Within r2SCAN+rVV10 with HSE06 band edges, HfS2 on Cu2WS4 is found to have a CBO (HfS2 − Cu2WS4) of -0.981 eV.
SnS2 on phosphorene was studied in r2SCAN+rVV10 with HSE06 band edges (remark: unreliable, as it has next to no gap), where its CBO (SnS2 − phosphorene) equals -0.934 eV.
a Mo0.75W0.25Te2/PtTe2 van der Waals heterostructure was studied in r2SCAN+rVV10 with HSE06 band edges, where its CBO (Mo0.75W0.25Te2 − PtTe2) equals 0.171 eV.
a PtSSe/WSeTe van der Waals heterostructure was studied in r2SCAN+rVV10 with HSE06 band edges, where its CBO (PtSSe − WSeTe) equals -0.621 eV.
Within r2SCAN+rVV10 with HSE06 band edges, a ZrNCl/In2Se3-oct van der Waals heterostructure is found to have a CBO (ZrNCl − In2Se3-oct) of 0.874 eV.
a PtSeTe/MoSeTe van der Waals heterostructure was studied in r2SCAN+rVV10 with HSE06 band edges, where its CBO (PtSeTe − MoSeTe) equals -0.209 eV.
a Mo0.5W0.5Se2/SnS2 van der Waals heterostructure was studied in r2SCAN+rVV10 with HSE06 band edges, where its CBO (Mo0.5W0.5Se2 − SnS2) equals 1.209 eV.
a ZrSeS/MoSTe van der Waals heterostructure was studied in r2SCAN+rVV10 with HSE06 band edges (remark: unreliable, as it has next to no gap), where its CBO (ZrSeS − MoSTe) equals -1.201 eV.